DFT results

Bi(OtBu)3 adsorbed on α-cristobalite SiO2(101) with 4.9 single silanols per nm², coverage 0.61 per nm², intact / RPBE-D3//r²SCAN+rVV10 (remark: the same calculation in r2SCAN+rVV10 missed its lab check) / energy of adsorption, negative when adsorption is favorable: -1.48 eV